With PBE+D3(BJ), we obtain for a sheet of HfZrSe4 (space group C2/m) (2 layers) an ionization energy of 5.46 eV.
Calculations on ordered Sn₀.₂₅Si₀.₇₅(110) (space group C2/m, monoclinic) (H-capped slab of thickness 7.7 Å) with GGA-PBE yield an ionization energy of 4.89 eV.